Simulation summary

DFT-r2SCAN gives Nb2MoSb (Ama2) a plasma frequency of 4.05 eV, a rms Fermi velocity of 4.73 ×10⁵ m/s, a resistivity times mean free path of 14.7 ×10⁻¹⁶ Ω m², a lowest plasma frequency of 3.86 eV, a highest plasma frequency of 4.16 eV and a resistivity times mean free path along best axis of 14.0 ×10⁻¹⁶ Ω m².